Simulation summary

According to scalar-relativistic CCSD(T), an isolated pair of neutral Be and Os atoms (lowest electronic state found, relative to the separate atoms) (remark: not checked against measurements; lacks spin-orbit coupling, which matters here; less sure, as one determinant describes the pair poorly) has an energy relative to the separated atoms at R = 1.8 Å of -1.098 eV.
At the r²SCAN on HSE06 geometries level, an O-on-As substitution (O_As) in zinc-blende gallium arsenide (charge 0, spin 1/2, about C3v symmetry, nucleus: As with 4 Ga at 2.45 to 2.51 Å, 4.57 Å from the atom with the most spin, mean of 6 alike) (remark: this charge is never the stable one) shows a quadrupole coupling constant e²qQ/h of ⁷⁵As of 32.2 MHz and a Voronoi atomic spin population ρ of 0.007 electrons.
At the r2SCAN meta-GGA level, Zn on Al's site in alpha-Al2O3 (R-3c) (in its lowest form at each charge) (remark: not checked against measurements) shows a donor level (+1/0) above Ev of 0.24 eV, a rate of change with pressure of ET − EV for the (+1/0) level of 0 meV/GPa and a pressure coefficient of EC − ε(+1/0) of 50 meV/GPa.
According to DFT (PBEsol), B in an interstitial position (Bᵢ) in cassiterite (tin dioxide) (in the most stable geometry along its diffusion pathway) (remark: not checked against measurements) has a relaxation volume for q = +3, EF at the VBM of 3.6 Å^3 and a relaxation volume in charge state +3 with the Fermi level at the conduction band minimum of 29.4 Å^3.
According to r2SCAN meta-GGA, heavily Bi-doped Si₃Ge (P-4m2) with 6.25% substitution on the Ge sublattice (7.5×10²⁰ cm⁻³) (ordered alloy phase, periodic dopants in the neutral charge state, undoped r2SCAN lattice vectors, spin-orbit effects omitted) (remark: the same calculation in HSE06 missed its lab check) has an optical effective mass of the undoped host in the rigid-band approximation at the same electron concentration of 0.444 m₀ and an unscreened plasma energy Ep for an equal density of conduction electrons in the frozen band structure of the undoped crystal of 1.53 eV.
According to r2SCAN meta-GGA, a Zn atom (neighbours O at 1.95, 2.00, 2.06 and 2.23 Å; nearest metal Zn at 2.73 Å; 1.96 Å from the defect) at an O vacancy (charge +1; the missing O was bonded to 1 Ga and 2 Zn; nearest metals Zn at 1.6 Å, Zn at 2.0 Å, Ga at 2.8 Å, Ga at 3.2 Å and Ga at 3.4 Å) in amorphous ternary oxide containing gallium and zinc in a mole ratio of 1 to 1 (remark: not checked against measurements; a learned potential made the glass; the isotropic part lacks core polarization; this form is never the stable one in HSE06) has a Fermi contact term a_iso for ⁶⁷Zn of 113 MHz, a smallest-magnitude principal value of the ⁶⁷Zn hyperfine tensor of 105 MHz, a principal ⁶⁷Zn HFCC (middle in magnitude) of 106 MHz and a ⁶⁷Zn hyperfine coupling Azz (largest-magnitude principal value) of 127 MHz.
According to r²SCAN + Boltzmann transport with a constant mean free path, cubic LiIn (Fd3̄m, cubic) (at the r2SCAN equilibrium geometry) (remark: this method missed its lab check; the lattice has imaginary phonons at 295 K in one or more functionals; the mean Hall coefficient's sign depends on the scattering that is assumed; the bands' parts of the mean Hall coefficient nearly cancel, so unequal scattering could change even its sign) has an ordinary Hall coefficient R0 in the weak-field limit at 295 K (negative for electron-like carriers) of -1.30 ×10⁻¹⁰ m³/C.
According to PBE0-D3(BJ)//ωB97X-D3(BJ), the gas-phase dissociation imidazole → C3H3N2 (SMILES C1=CN=C[N]1) + H (remark: not checked against measurements) has a bond dissociation energy at 0 K of 4.03 eV.
At the HSE06 on r²SCAN geometries level, an O atom (bonded to 2 Ga and 2 Zn; 3.79 Å from the defect) at an O vacancy holding one H (charge -1; as H on metal; the missing O was bonded to 2 In, 1 Ga and 1 Zn; nearest metals In at 2.0 Å, In at 2.2 Å, Ga at 2.2 Å, Zn at 2.3 Å and Ga at 3.5 Å) in amorphous In-Ga-Zn oxide (In:Ga:Zn = 1:3:2) (remark: such values missed their lab check; a learned potential made the glass; metals trap two of the electrons, and in HSE06 such forms are almost never as stable as charge +1; the sign means little, as η is near 1) shows a ¹⁷O quadrupole coupling constant (C_Q) of 3.16 MHz.
According to rev-vdW-DF2, NH₂* dissociation to NH* + H* at the (0001) surface of ruthenium has a dTS(N-H), breaking bond of 1.36 Å, a transition-state imaginary-mode wavenumber with immobile slab atoms, sign dropped of 1098 cm⁻¹, a net Bader charge on the adsorbate in the activated complex of -0.49 e and a zero-point energy contribution to the forward activation barrier of -0.17 eV.
At the r²SCAN-D4/SMD//B3LYP-D4 level, the aqueous cleavage of the Si-Si bond of Si(OH)3-SiH2CH3 (a cluster model of carbon-doped silicon) by OH⁻ (3 additional explicit water molecules, 1 M etchant, associative mechanism) (remark: this method missed its lab check; the change with temperature is unreliable; B3LYP-D4 and ωB97M-V disagree, so the saddle may be misplaced) shows a log10 of the pseudo-first-order Eyring rate constant per bond in s⁻¹ at 80 °C and 1 mol/L etchant of 4.1.
According to transition-state theory on ωB97M-V//r²SCAN+rVV10, the reaction Al(CH3)3(g) + NH2* → NH(Al(CH3)2)* + CH4(g) (exchange with a surface group; the two bonds swap partners) at a surface Ga atom on otherwise H-terminated GaN(0001) (H coverage of 3/4 monolayer, adjacent Ga-H group, surface supercell of 1.05 nm²) (remark: not checked against measurements; other bonds change too; the surface rearranged as it relaxed) has a lg(r/s⁻¹) per free surface site, gas → TS, 1 Torr, 700 °C of 1.4, a lg(r/s⁻¹) per free surface site, gas → TS, 1 Torr, 900 °C of 1.1 and a lg(r/s⁻¹) per free surface site, gas → TS, 1 Torr, 1100 °C of 1.0.
At the ωB97M-V//r²SCAN+rVV10 level, the reaction Ru(tmm)(CO)3 → Ru(tmm)(CO)2* + CO (Ru(tmm)(CO)3 = tricarbonyl(trimethylenemethane)ruthenium) at a full inhibitor layer of acetic acid (bound by AcOH + NH2* → C2H3O2* + NH3; 4.3 per nm²), less one molecule per cell, on NH₂/NH-terminated amorphous Si₃N₄ (4.3 NH₂/nm², 4.3 NH/nm²) (1.16 nm² of surface per supercell) (remark: not checked against measurements; its edge-sharing tetrahedra may be unusually reactive; one patch of a glass that a learned potential made; the slab has a lower form) shows a transition-state energy relative to the separated reactants of 0.83 eV, an energy barrier with respect to the adsorbed state of 1.56 eV, a ΔETS, inhibited minus uninhibited surface, each at its best site of -0.02 eV, a reaction energy to the adsorbed products, relative to the separated reactants of 0.21 eV and a net reaction energy with reactants and products at infinite separation of 0.39 eV.
According to RPBE, Sc on Ni's site in B2 NiAl (Pm-3m) (remark: not checked against measurements) has a one third of the trace of the isotropic elastic dipole tensor, Tr(P)/3 (positive if the defect expands the lattice) of 13.8 eV.
According to RPBE, diffusion of the Ni self-interstitial along the coincidence interface of Si-terminated NiSi2(111) with Si-terminated 3C-SiC(111) (9:13 heterointerface supercell, azimuthal angle 13.9°, misfit strain of 2.9% and 2.9% accommodated in SiC) (remark: the same calculation in r2SCAN missed its lab check; an idealized interface; the defect's lowest form includes an antisite, and might come apart) has a [1̄01] migration barrier of 2.09 eV and a [12̄1] migration barrier of 2.09 eV.
At the LDA on PBEsol geometries level, atomic site-swapping disorder in orthorhombic HfSi (hafnium monosilicide) (Pnma, orthorhombic) (chemical long-range order 0.75 on a scale from 0 for random to 1 for ordered) (remark: the lattice partly rebuilt itself on relaxing; a cell changed shape, which a film might not allow) shows a Fermi-level DOS per atom of 0.49 states/(eV atom) and an E − E_perfect per atom of 0.342 eV per atom.